Simulation summary

formula, space group, system, functional, remark, result
model 2 of the a-SiO₂/a-InGaZnO₄ interface with a nearby oxygen vacancy, -, "5.4 Å into the amorphous SiO2 from interface 1, total charge 0, reaction: Si-Si + H2 → Si-H + H-Si", r2SCAN + transition-state theory with a kT/h prefactor, one path at one site in one model; may include a change elsewhere in the stack; not checked against measurements, "common logarithm of the forward rate coefficient in s⁻¹, with zero-point correction, at 125 °C -14.1; common logarithm of the forward rate coefficient in s⁻¹, with zero-point correction, at 400 °C -2.8; common logarithm of the zero-point-corrected back-reaction rate in s⁻¹ at 125 °C -18.2; common logarithm of the zero-point-corrected back-reaction rate in s⁻¹ at 400 °C -5.3"
gas-phase reaction TiMe4 + H2S → TiMe3(SH) + CH4, -, -, PBE0-D3(BJ), -, imaginary frequency of the transition state (absolute value) 691 1/cm; S···H separation in the TS structure for the bond undergoing scission 1.530 Å; Ti···C separation in the TS structure for the bond undergoing scission 2.220 Å; C-H distance of the forming bond at the TS 1.578 Å; Ti-S distance of the forming bond at the TS 2.708 Å
amorphous TiO₂ surface with an OH density of 4.1 nm⁻², -, "reaction SiMe3(NMe2) → SiMe3* + NMe2* (SiMe3(NMe2) = (dimethylamino)trimethylsilane), 1.46 nm² cell", ωB97M-V//r2SCAN+rVV10, r2SCAN+rVV10 missed its lab check on barriers; one patch of a glass that a learned potential made, "activation barrier from the adsorbed state 1.00 eV; transition-state level, with the zero of energy at the separated reactants -0.28 eV"
single layer of Ga₂S₃ adopting an α-In₂Se₃-type lattice, -, "at -1% biaxial strain, uniform polarization reversal at fixed lattice, starting with the fourfold metal below and sixfold above, s is the path length over all atoms", r2SCAN+rVV10, not checked against measurements, energy relative to the start at s = 0.34 Å 9.8 meV per 5-atom cell; energy relative to the start at s = 0.68 Å 32.9 meV per 5-atom cell; energy relative to the start at s = 1.02 Å 65.3 meV per 5-atom cell; energy relative to the start at s = 1.35 Å 93.3 meV per 5-atom cell; energy relative to the start at s = 1.67 Å 108.5 meV per 5-atom cell; energy relative to the start at s = 1.96 Å 110.1 meV per 5-atom cell
gas-phase dissociative ionization e⁻ + MoO2(NMe2)2 → MoO(NMe2)2 + O⁺ + 2 e⁻, -, -, ωB97M-V//ωB97X-D3(BJ), not checked against measurements, thermodynamic threshold (T = 0 K) 20.26 eV
reaction NO* → N* + O* on Mo/N-terminated β-Mo2N(001), -, -, r2SCAN+rVV10//rev-vdW-DF2, the same calculation in rev-vdW-DF2 missed its lab check, activation energy from the adsorbed reactant 0.37 eV
"Si(100) 2×1 with both atoms of every dimer bearing one H, after 3.4 HF per nm² have adsorbed", -, 1.18 nm² cell, r2SCAN+rVV10, "a rebuilt layer, which a real surface needn't reach; from a provisional projection", "⟨ICOHP⟩ of H–Si bonds, added H bound to 1 Si -6.03 eV; mean BO(H–Si) by ICOBI, added H bonded to 1 Si 0.92"
homogeneous gas reaction in which Ir(CH₂CHCH₂)(CO)₂ oxidatively adds NH₃ to afford IrH(CH₂CHCH₂)(NH₂)(CO)₂, -, -, transition-state theory with Eckart tunneling on PBE0-D3(BJ)//ωB97X-D3(BJ), the same calculation in ωB97M-V missed its lab check on rates; may be far slower at low pressure, log10(k∞/cm³ molecule⁻¹ s⁻¹) at 100 °C -32.3; log10(k∞/cm³ molecule⁻¹ s⁻¹) at 200 °C -28.4; log10(k∞/cm³ molecule⁻¹ s⁻¹) at 300 °C -25.8; log10(k∞/cm³ molecule⁻¹ s⁻¹) at 400 °C -23.9
w-Al₀.₆₇Sc₀.₃₃N:La with La at 16.7% of cation sites, -, "(0001) film at +1% biaxial strain, one quasi-random Al24Sc16La8N48 cell, single domain", r2SCAN+rVV10, -, frozen-ion piezoelectric stress coefficient e33 -0.55 C/m²; ion-relaxation contribution to e33 2.83 C/m²; clamped-ion elastic constant C33 318 GPa
α-Si₃N₄, -, "Ti_Si, on the 6c site with 4 N neighbours at a mean 1.74 Å", r2SCAN, this charge state isn't settled, Ti–N nearest-neighbour bond length for charge +1 1.88 Å; displacement of Ti from the lattice site in charge state +1 0.11 Å
alpha-Al2O3, R-3c, "interstitial H next to interstitial H, charge +2, C1 symmetry, local vibrational mode: the 2nd highest of 6, mainly a stretch of O-H", r2SCAN, "rough, as the stretch pulls hard on its neighbours", mode frequency (harmonic) 3216 1/cm; harmonic wavenumber with deuterium substituted for both of the defect's hydrogen atoms 2343 1/cm; harmonic wavenumber after ¹⁶O → ¹⁸O isotopic substitution of one oxygen atom 0.99 Å from the defect's hydrogen 3206 1/cm
gas-phase protolysis Rh(cod)Cp + HCOOH → Rh(HCOO)(cod) + CpH, -, "cod: 1,5-cyclooctadiene", PBE0-D3(BJ)//ωB97X-D3(BJ), "the same calculation in ωB97M-V missed its lab check on activation energies; part of the path wasn't followed, so the barrier may be higher", singlet TS enthalpy relative to isolated reactants (T = 298 K) 91.1 kJ/mol
clean molybdenum (110) surface, -, "reaction HfCpCl3 → Hf(C5H5)Cl2* + Cl* (HfCpCl3 = trichloro(cyclopentadienyl)hafnium), 1.12 nm² cell, gas at 10 Pa", transition-state theory on r2SCAN+rVV10, this method missed its lab check on sticking probabilities; an upper limit; no saddle was found, decadic logarithm of the reaction probability per incident molecule at 250 °C 0.0
θ-CuAl2, I4/mcm, Ti on Cu's site, RPBE, not checked against measurements, lowest eigenvalue of the elastic dipole tensor (positive for lattice expansion) 6.4 eV; intermediate eigenvalue of the elastic dipole tensor (positive for lattice expansion) 6.4 eV; largest principal value of the elastic dipole tensor (positive for lattice expansion) 6.5 eV
abstraction reaction SiH₂Cl₂ + H → SiH₂Cl + HCl in the gas phase, -, -, ωB97X-D3(BJ), -, r(Si–Cl) of the reacting bond in the first reactant 2.04 Å; BO_Mayer(Si–Cl) of the reacting bond in reactant 1 1.18; first reactant's Hirshfeld charge on silicon 0.35 e
gaseous Cu(acac)(NCMe), -, "NCMe: acetonitrile, acac: acetylacetonato", PBE0-D3(BJ), -, "min. d(Cu-O) (central atom–ligand) 1.944 Å; d_max(Cu-O), center to ligand 1.967 Å; Cu-N bond length (central atom to ligand) 1.813 Å; central Cu atomic charge from intrinsic atomic orbitals 0.76 e; Bader partial charge on the Cu centre 0.78 e"
dissociation of HfH₂F into HfH₂ and F in the gas phase, -, -, CCSD(T)//ωB97X-D3(BJ), not checked against measurements; a structure keeps a stray imaginary mode, dissociation energy at 0 K 7.05 eV
RhAl, "Pm3̄m, no. 221", "migration of the hydrogen interstitial, at the highest saddle for diffusion in three dimensions, H next to 3 Rh and 2 Al", r2SCAN, -, H Bader charge -0.54 e; H Bader volume 4.0 Å3
AbbA AcB-stacked antiparallel heterobilayer of CdBr₂ on InSe, -, "sites lettered from the bottom, anions in capitals, strained to a common lattice", optB86b-vdW, not checked against measurements; sensitive to the choice of valence shells, ΔE vs. AbbA BaC stacking 74.58 meV per unit cell; interlayer distance between facing atomic planes 3.796 Å
rupture of the Si–N linkage upon NH₂O⁻ attack on SiF₃–N(SiH₃)₂ (a molecular model of silicon nitride) in aqueous media, -, "3 further explicit waters, etchant at 1 mol/L, associative path", PBE0-D3(BJ)/SMD//B3LYP-D4, this method missed its lab check, "complexation free energy at 25 °C (reactant complex minus separated reactants) 288.1 kJ/mol; G_rel of the 1st intermediate (adduct, T = 25 °C, referenced to separated reactants) -23.6 kJ/mol; free energy of the second transition state (Si–O bond formation and hydrogen transfer) with respect to the isolated reactants at 25 °C -10.7 kJ/mol; Gibbs energy ΔG of the 2nd intermediate (addition complex) relative to the infinitely separated reactants at 25 °C -62.1 kJ/mol; free energy of the third transition state (Si-N bond breaking) with respect to the isolated reactants at 25 °C -39.8 kJ/mol; G_rel of the 3rd intermediate (adduct, T = 25 °C, zero at isolated reactants) -82.2 kJ/mol"
pair of neutral O and Cd atoms in vacuum, -, "lowest electronic state found, relative to the separate atoms", scalar-relativistic CCSD(T), not checked against measurements, E_int at R = 0.2 Å 7266.5 eV; E_int at R = 0.25 Å 4499.4 eV; E_int at R = 0.3 Å 2937.4 eV; E_int at R = 0.35 Å 2019.0 eV; E_int at R = 0.4 Å 1447.9 eV; E_int at R = 0.45 Å 1061.2 eV
"O-deficient, Cr-doped monoclinic Hf₀.₅Zr₀.₅O₂ (P21/c), 6.25% of cation sites holding Cr and 1.56% of O sites empty for charge neutrality", -, "stress-free, one quasi-random Hf15Zr15Cr2O63 cell", PBEsol, not checked against measurements, shortest pseudocubic lattice parameter 5.107 Å; intermediate pseudocubic lattice parameter 5.161 Å; largest pseudocubic lattice parameter 5.291 Å
InAs (F-43m) with Sn on 1.56% of the In sites (2.8×10²⁰ cm⁻³), -, "periodic array of neutral dopants, at the undoped r2SCAN+rVV10 lattice, no spin-orbit coupling", LAK on r2SCAN geometries, the same calculation in HSE06 missed its lab check, calculated bandgap shift of the undoped host with the same number of added electrons and a uniform compensating background -0.004 eV
N(CH₃)₂* on Si-terminated C54-TiSi₂(111) precovered with 8.8 Si*/nm², -, 1.82 nm² cell, RPBE//rev-vdW-DF2, the same calculation in rev-vdW-DF2 missed its lab check on clean surfaces; the surface itself rearranges; the search may have missed a lower arrangement of the layer, "ΔEf (vs. CH₄(g), NH₃(g), H₂(g)) 2.28 eV"